Ca3AlO in Pm-3m, Fe substituting for Al, 12.5% Fe by r²SCAN+rVV10 -> near-Fermi-level density of states (DOS, window half-width ≈ 0.4 eV) 0.477 states/eV per atom, largest single-site spin moment (m_max) 3.643 μ_B
TaHfC₂ in R-3m, substitutional vanadium on the Ta site, sublattice concentration 1/7 by r2SCAN -> near-Fermi-level density of states (DOS, window half-width ≈ 0.4 eV) 0.293 states/eV per atom
AlZnMg₆ in Cmmm by r2SCAN -> near-Fermi-level density of states (DOS, window half-width ≈ 0.4 eV) 0.355 states/eV per atom
Rh₄WV in P2/m by HISS+SOC -> near-Fermi-level density of states (DOS, window half-width ≈ 0.4 eV) 0.539 states/eV per atom
Cu3In2 in P-3m1, neutral Cu vacancy (11-fold site), 45-atom cell by r2SCAN -> near-Fermi-level density of states (DOS, window half-width ≈ 0.4 eV) 0.223 states/eV per atom
AlGa₃Pt₄La₂ in P-4m2, substitutional Ba on the La site (Ba_{La}), sublattice concentration 1/8 by PBEsol -> near-Fermi-level density of states (DOS, window half-width ≈ 0.4 eV) 0.666 states/eV per atom
Bi₃Ba₇O₂ in I4/mmm, substitutional W on the Bi site (W_{Bi}) (9-fold site), sublattice concentration 1/6 by r2SCAN -> near-Fermi-level density of states (DOS, window half-width ≈ 0.4 eV) 0.330 states/eV per atom
Pd2Au2Bi in P4/mbm, Ni substituting for Au, 1 in 12 by PBEsol -> near-Fermi-level density of states (DOS, window half-width ≈ 0.4 eV) 0.591 states/eV per atom, spin polarisation of the electronic states near the Fermi level -5.35 %